DFT results

## wurtzite AlN (P63mc), Si on Al's site next to a vacancy of Al, charge -1, spin 1/2, about C1 symmetry, nucleus: Al with 4 N at 1.87 to 1.90 Å, 1.87 Å from the atom with the most spin, the lower in isotropic coupling's size of 2 such
HSE06 hybrid DFT results
remark: the isotropic part lacks core polarization
isotropic hyperfine parameter a for ²⁷Al: -28.5 MHz
b(²⁷Al) = (A∥ − A_iso)/2: 1.28 MHz